Computed values

- monoclinic Tl2CuHgI6 [C2/m]: r2SCAN+rVV10 shifted to the HSE06 gap calculated onset–gap separation (E_onset − E_gap) 0.14 eV, direct-transition absorption onset at α = 10 × 10⁴ cm⁻¹ 1.27 eV, α at 589 nm (direct transitions only) 16 per μm, ideal solar conversion efficiency of a 0.5 micron thick PV cell without phonon-assisted absorption 24.7 %
- monoclinic K2VO2(PO4) [P2_1/c]: HSE calculated band-gap energy 5.10 eV
- monoclinic Rb2(AsF6)F2 [C2/m]: r²SCAN magnetic moment per atom 0.09 μ_B/atom
- CsRbCuAs [Ama2]: r2SCAN+rVV10 V/N 32.1 A^3/atom
- C16H16CaO5S [Cmc21]: r2SCAN+rVV10 V/N 10.2 A^3/atom
- orthorhombic TaRhIrPt [Pmmm]: r²SCAN V/N 14.9 A^3/atom
- TaOBr3 [C2/m]: r2SCAN+rVV10 ΔH_f -1.65 eV per atom
- Ta2O5 [Pmmn]: r2SCAN shifted to the HSE06 gap refractive index along the a axis at 589 nm 2.03, refractive index n_b at 589 nm 2.05, refractive index n_c at 589 nm 2.32; vs observed: Ta2O5 (phase not stated): refractive index 2.24 (single crystal, at 514.5 nm), refractive index 2.27 (at 488 nm)
- triclinic C20H20CdN2O8 [P-1]: r2SCAN+rVV10 electron band mass 4.60 m₀
- tetragonal Y2Cu3AlGe4 [P-4m2]: r²SCAN calculated band-gap energy 0.00 eV
- hexagonal NaLiO2 [P6_3/mmc]: r²SCAN E_above_hull 0.0 meV/atom, cohesive energy 3.48 eV per atom, density 2.56 g/cm³
- rhombohedral BaNi2Sn [R-3m]: r²SCAN average Bader charge of Ba 1.21 e, average Bader charge of Ni -0.47 e, average Bader charge of Sn -0.26 e
- Ni3In2Te2 [R-3m]: r²SCAN zz component of the Ni electric-field-gradient tensor in its principal axis system 2.59 ×10²¹ V/m², electric field gradient asymmetry η at the nickel nucleus 0.21, abs(C_Q) for Ni 10.1 MHz, highest NQR transition frequency for Ni 5.10 MHz, zz component of the Te electric-field-gradient tensor in its principal axis system -12.8 ×10²¹ V/m², electric field gradient asymmetry η at the tellurium nucleus 0.00
- tetragonal LiThPt [P4/nmm]: r²SCAN average Bader charge of Li 0.84 e, average Bader charge of Th 1.62 e, average Bader charge of Pt -2.46 e
- hexagonal Ca7H12I2 [P-6]: r²SCAN density of states effective mass for electrons 5.0 m₀, N_C (300 K) 2.8e+20 per cm³, CB1–CB2 separation 0.03 eV, effective mass of holes 1.9 m₀, DOS effective mass m*_DOS (holes) 3.5 m₀, valence-band effective DOS at 300 K 1.6e+20 per cm³
- triclinic FeW3(PO4)6 [P1]: r2SCAN+U shifted to the HSE06 gap 589 nm refractive index along an indicatrix axis inclined at 59° to a 1.74, index of refraction at 589 nm for light polarized 26° from the c-axis 1.82, real part of the refractive index at 589 nm with the electric field 23° off the b axis 1.98
- K3TbSi3O8(OH)2 [Pnma]: r²SCAN effective hole mass along the crystallographic c axis 4.6 m₀
- hexagonal Sc3Pd2Al3Si [P-62m]: r²SCAN ΔH_f -0.75 eV per atom
- Lu2MgGe2 [P4/mbm]: r²SCAN density of states at the Fermi energy 0.24 per eV per atom
- monoclinic Tl3Co2Cl8 [C2/m]: r2SCAN+U+rVV10 average Bader charge of Tl 0.82 e, average Bader charge of Co 1.28 e, average Bader charge of Cl -0.63 e
- tavorite-type LiTiO(PO4): r²SCAN ΔH_f -2.83 eV per atom
- tetragonal Sr2YCu2CrO8 [P4/mmm]: r2SCAN+U first-neighbor distance r(Cr–O) 1.75 angstrom, first-neighbor distance r(Cu–O) 1.93 angstrom, first-neighbor distance r(Y–O) 2.40 angstrom, first-neighbor distance r(Sr–O) 2.73 angstrom
- orthorhombic CaCo2SbN [Cmcm]: r²SCAN electron occupation of the 2p subshell per nitrogen atom 4.4, centroid of the occupied N 2p PDOS (E_F = 0) -4.82 eV
- SeS2 [P1]: r2SCAN+rVV10 average Bader charge of Se 0.11 e, average Bader charge of S -0.06 e
- orthorhombic Y4Sb3Se [Cmmm]: r2SCAN+rVV10 Y-4d N(E_F) per eV per Y atom 0.38, Sb-5s N(E_F) per eV per Sb atom 0.002, Sb-5p N(E_F) per eV per Sb atom 0.071, Se-4p N(E_F) per eV per Se atom 0.045
- trigonal Ba3CoNb2O9 [P-3m1]: r2SCAN+U G 77.4 GPa, Young's modulus of elasticity 198 GPa, Poisson coefficient 0.28, density 6.45 g/cm³, incompressibility K 147 GPa, universal anisotropy factor A_U 0.25
- monoclinic Ag2W2O7 [C2/m]: r²SCAN hole effective mass m_h* at 13° from the (001) normal 0.66 m₀, b-axis hole mass m_h,b 1.7 m₀, m_h at 13° to [100] 5.7 m₀
- triclinic C13H15NO4Zn [P-1]: r2SCAN+rVV10 shifted to the HSE06 gap direct-transition absorption onset at α = 1 × 10⁴ cm⁻¹ 3.12 eV, calculated onset–gap separation (E_onset − E_gap) 0.00 eV, direct-transition absorption onset at α = 10 × 10⁴ cm⁻¹ 3.15 eV, α at 589 nm (direct transitions only) 0.00 per μm, ideal solar conversion efficiency of a 0.5 micron thick PV cell without phonon-assisted absorption 2.9 %
- orthorhombic CaRuB4 [Cmmm]: r²SCAN ΔH_f -0.44 eV per atom
- monoclinic Mo2Rh2Pt5 [C2/m]: r²SCAN elastic constant C11 440 GPa, elastic constant C12 232 GPa, elastic constant C13 172 GPa, elastic constant C22 411 GPa, elastic constant C23 227 GPa, elastic constant C33 459 GPa
- rhombohedral Hf3Rh4 [R-3]: r²SCAN V/N 16.6 A^3/atom
- orthorhombic CaIr2Zn3 [Cmcm]: r²SCAN electron occupation of the 5d subshell per iridium atom 8.6, centroid of the occupied Ir 5d PDOS (E_F = 0) -2.35 eV, electron occupation of the 3d subshell per zinc atom 10, centroid of the occupied Zn 3d PDOS (E_F = 0) -7.15 eV